Simulation summary

AuI₄Tl [C2/m] (pressure: 2 GPa) was studied in r²SCAN, where its unit-cell edge length a equals 7.901 Å, its lattice parameter b equals 13.69 Å, its c equals 4.292 Å, its crystallographic density D_x equals 6.833 g/cm3, its mean nearest-neighbour distance equals 2.789 Å and its shortest I–X distance (X in the first shell) equals 2.649 Å. Within AM05, Cd₅S₃Se₃Zn [P3m1] (biaxially strained by -2.25% in the (101̄0) plane, cell otherwise fixed) is found to have a harmonic average of the effective mass of holes over crystal directions of 0.285 m_e. carbon ditelluride (CTe₂) [Pa3̄] was studied in SCAN+rVV10, where its atomic volume equals 35 Å^3/atom. Within MACE-MPA-0 (machine-learned potential), Cu₂MnS₃SeSi [Cm] (remark: without LO-TO splitting) is found to have an ω_max(Γ) of 435 cm^-1. Cu2ZnGeS4 [Ama2] (-2% biaxial strain in the (001) plane) was studied in GGA-PBEsol, where its optical transition energy (median) equals 3.845 eV, its energy difference ΔE with respect to the unstrained lattice equals 4.819 meV atom⁻¹ and its average of the two in-plane principal stresses (tension taken as positive) equals -2.068 GPa. Pb4SnSe3Te2 [R3m] (-1.5% biaxial strain in the (11-20) plane) was studied in PET-OMat-S (machine-learned potential), where its energy difference ΔE with respect to the unstrained lattice equals 3.175 meV atom⁻¹ and its average of the two in-plane principal stresses (tension taken as positive) equals -1.108 GPa. CsFeH₆MgRb [P3m1] was studied in HSE, where its C33 equals 113.0 GPa, its C44 equals 7.38 GPa, its ν_VRH equals 0.248, its longitudinal wave velocity of the polycrystalline aggregate equals 3.568 km/s, its transverse sound velocity v_t of the polycrystalline aggregate equals 2.066 km/s and its Debye characteristic temperature from elastic data equals 272.0 K. bismuth nickelate (BiNiO₃) [R3m] was studied in GGA-PBEsol (remark: doubtful), where its atomic volume equals 11 Å^3/atom. CdPbSe₄Zn₂ [P3m1] was studied in WC (remark: doubtful: it includes the strain energy of another functional's geometry), where its E_f equals -0.5 eV/atom. Within rev-vdW-DF2, MoS₈VW₂ [Imm2] is found to have an atomic volume of 18 Å^3/atom. NaLaHf2O6 [P4/mmm] was studied in MACE-MPA-0 (machine-learned potential), where its bulk modulus B_0 equals 173 GPa. Within GLLB-SC, Br₂Cl₄Rb₂Te [I4/mmm] is found to have a theoretical minimum direct band gap of 3.927 eV. Within r²SCAN-L, AgSe₄SiTl [I4̄] is found to have a m_e* of 0.16 m_e. Within GGA-PBEsol, orthorhombic-I zirconium dioxide ((001) in-plane biaxial strain of -0.8%) is found to have an energy difference ΔE with respect to the unstrained lattice of 1.846 meV atom⁻¹ and an average of the two in-plane principal stresses (tension taken as positive) of -2.951 GPa. Hf₂O₈TiV [C222] was studied in SOGGA11, where its magnetic moment equals 0.1 μB per atom. Within r²SCAN, Al₂Ga₂Sc [I4/mmm] (at the lattice parameters of YbGa₂Al₂) is found to have a theoretical E_g of 0.0 eV. Ti4MnPd3 [P4/mmm] was studied in HSE, where its C33 equals 220.6 GPa, its C44 equals 52.35 GPa, its ν_VRH equals 0.391, its longitudinal wave velocity of the polycrystalline aggregate equals 5.312 km/s, its transverse sound velocity v_t of the polycrystalline aggregate equals 2.246 km/s and its Debye characteristic temperature from elastic data equals 307.6 K. Ag₃Cu [Pmmn] was studied in MACE-MPA-0 (machine-learned potential), where its G_Hill equals 26.18 GPa, its VRH Young's modulus equals 71.67 GPa, its ν_VRH equals 0.369, its longitudinal wave velocity of the polycrystalline aggregate equals 3.608 km/s, its transverse sound velocity v_t of the polycrystalline aggregate equals 1.645 km/s and its Debye characteristic temperature from elastic data equals 216.4 K. A 2D form of cadmium(II) chloride (CdCl₂) was studied in PET-MAD-S 1.6 (machine-learned potential), where its mean in-plane stiffness (2D Young's modulus) equals 27.40 N/m. Bi₂TeZn [R3m] (at the lattice parameters of ZnSb₂Te) was studied in rev-vdW-DF2, where its theoretical E_g equals 0.0 eV. C₂Cr₃HfN₂ [C2/m] was studied in HSE, where its theoretical E_g equals 0.0 eV. Hg2Be3Se3Te2 [Cm] (-1% uniaxial strain along [010]) was studied in evGW0@r²SCAN, where its theoretical E_g equals 1.4 eV. Within r²SCAN, CoPtNiSi3 [Pmm2] (-1% biaxial strain in the (100) plane) is found to have an atomic volume of 13 Å^3/atom. Within GGA-PBEsol, Ir₇Ni₃ [C2/m] ((001) in-plane biaxial strain of +1.5%) is found to have a density of states N(E) averaged over approximately E_F ± 0.2 eV of 1.590 states/eV per atom, a spin polarization near E_F of 1.99 %, a highest spin magnetic moment among all atomic sites of 0.289 μ_B, an energy difference ΔE with respect to the unstrained lattice of 10.10 meV atom⁻¹ and an average of the two in-plane principal stresses (tension taken as positive) of 8.336 GPa. Within GGA-PBEsol, CCuNSe [P6₃mc] is found to have a static relative permittivity of 6. AlN₄PZn₂ [I4̄] was studied in MACE-MPA-0 (machine-learned potential), where its G_Hill equals 84.42 GPa, its VRH Young's modulus equals 215.0 GPa, its C11 equals 239.4 GPa, its C12 equals 120.6 GPa, its C13 equals 130.2 GPa and its C33 equals 189.3 GPa. Within PBEsol+D3(BJ), ordered Mg₀.₅Cd₀.₅S [P4̄m2] is found to have a theoretical E_g of 2.2 eV. Within HSE, bismuth(III) telluride (Bi₂Te₃) [Fdd2] ((100) in-plane biaxial strain of +1%) is found to have a theoretical minimum direct band gap of 0.842 eV. Measurements on unstrained Bi2Te3 (R-3m) find a smallest direct gap of 0.18 eV. HfZrSbP [P-6m2] (on the lattice of HfZrAsP) was studied in r²SCAN, where its C33 equals 282.6 GPa, its C44 equals 163.1 GPa, its ν_VRH equals 0.279, its longitudinal wave velocity of the polycrystalline aggregate equals 5.731 km/s, its transverse sound velocity v_t of the polycrystalline aggregate equals 3.174 km/s and its Debye characteristic temperature from elastic data equals 393.8 K. CuAl3As2Te2 [P-4m2] was studied in DFT-LDA, where its theoretical E_g equals 0.7 eV. Within GGA-PBEsol, ordered In₀.₇₅Ga₀.₂₅As₀.₅Sb₀.₅ [Fmm2] ((001) in-plane biaxial strain of -0.75%) is found to have an energy difference ΔE with respect to the unstrained lattice of 0.960 meV atom⁻¹ and an average of the two in-plane principal stresses (tension taken as positive) of -0.563 GPa. Within r²SCAN, PdSi₂Ti [P4/mmm] ((001) in-plane biaxial strain of -1%) is found to have a strain perpendicular to the (001) plane of 1.028 %.